Simulation summary

Crystal	Symmetry	Functional	ε″ (interband, 0.5 eV)	ε″ (interband, 0.75 eV)	ε″ (interband, 1 eV)	ε″ (interband, 1.25 eV)	ε″ (interband, 1.5 eV)	ε″ (interband, 2 eV)
CrNiAs	P-62m	r²SCAN	31	30	29	25	23	19